- monoclinic ZrO$_2$ [P2$_1$/c, No. 14], Ru$_{\mathrm{Zr}}$, charge -3, spin 1/2, about C1 symmetry, nucleus: O with 1 Ru at 1.98 Å and 2 Zr at 1.98 to 2.08 Å, 1.98 Å from the atom with the most spin: PBEsol on HSE06 geometries (remark: this charge is never the stable one) isotropic ¹⁷O hyperfine constant A$_{iso}$ -0.76 MHz, anisotropic part b of the ¹⁷O hyperfine interaction (A∥ = a$_{iso}$ + 2b) -11.0 MHz, C$_Q$(¹⁷O) -2.33 MHz, site spin magnetisation (Voronoi-cell integration) 0.077 electrons
- alpha-Al$_2$O$_3$ [R$\bar{3}$c, No. 167], Ge$_{\mathrm{Al}}$–Ge$_{\mathrm{Al}}$, charge +1, spin 1/2, about C3 symmetry, nucleus: O with 4 Al at 1.85 to 1.98 Å, 4.14 Å from the atom with the most spin, mean of 3 alike: PBEsol on HSE06 geometries (remark: this charge is never the stable one) isotropic ¹⁷O hyperfine constant A$_{iso}$ -5.51 MHz, anisotropic part b of the ¹⁷O hyperfine interaction (A∥ = a$_{iso}$ + 2b) -0.81 MHz, C$_Q$(¹⁷O) 2.09 MHz, site spin magnetisation (Voronoi-cell integration) 0.005 electrons
- ordered Hf$_{0.5}$Zr$_{0.5}$O$_2$ [Pc, No. 7], La$_{\mathrm{Zr}}$–N$_{\mathrm{O}}$, polar orthorhombic phase, Hf and Zr in alternate (001) planes, charge +1, spin 1/2, on the O site with 2 Hf and 2 Zr at a mean 2.19 Å, about C1 symmetry, nucleus: O with 2 Hf at 2.15 to 2.36 Å and 2 Zr at 2.20 to 2.36 Å, 2.54 Å from the atom with the most spin: DD-PBE0 on HSE06 geometries isotropic ¹⁷O hyperfine constant A$_{iso}$ -16.4 MHz, anisotropic part b of the ¹⁷O hyperfine interaction (A∥ = a$_{iso}$ + 2b) -7.34 MHz, C$_Q$(¹⁷O) -0.57 MHz, site spin magnetisation (Voronoi-cell integration) 0.043 electrons
- monoclinic HfO$_2$, In$_{\mathrm{Hf}}$–Cu$_{\mathrm{i}}$, charge +1, spin 1/2, about C1 symmetry, nucleus: O with 1 Cu at 1.91 Å, 2 Hf at 2.09 to 2.18 Å and 1 In at 2.24 Å, 1.91 Å from the atom with the most spin: r²SCAN on HSE06 geometries (remark: in a test radical the isotropic part was over 25% off the all-electron value) isotropic ¹⁷O hyperfine constant A$_{iso}$ -44.9 MHz, anisotropic part b of the ¹⁷O hyperfine interaction (A∥ = a$_{iso}$ + 2b) -17.2 MHz